MoP, (11-20) film, about 10 Å thick
functional: DFT-PBE
a: 3.194 angstrom
lattice parameter b: 5.619 angstrom
nearest-neighbor distance averaged over all atoms: 2.427 angstrom
z_max − z_min of the atomic positions: 8.392 angstrom

NbLaO4 in I4_1/a, no. 88
functional: DFT-PBE
a: 5.434 angstrom
unit-cell parameter c: 11.74 angstrom
D_calc: 5.664 g/cc
nearest-neighbor distance averaged over all atoms: 1.983 angstrom
separation of the closest pair of atoms: 1.876 angstrom
experiment: NbLaO4 (monoclinic, C2/c): density 5.906 g/cm³ (powder, X-ray density, XRD unit cell)

TaMoS2Te2 in P3m1, Bi substituting for Te (next to 3 Mo), 25% Bi
functional: PBE+D3(BJ)
a: 3.381 angstrom
unit-cell parameter c: 12.88 angstrom
average distance from the dopant site to its 3 nearest neighbors: 2.977 angstrom
volume change per atom: 0.228 %

TaTiSi4 in F222, no. 22, scandium on the tantalum site, 16.7% Sc
functional: DFT-r2SCAN
a: 4.821 angstrom
lattice parameter b: 8.316 angstrom
unit-cell parameter c: 8.594 angstrom
average distance from the dopant site to its 10 nearest neighbors: 2.717 angstrom
volume change per atom: 0.968 %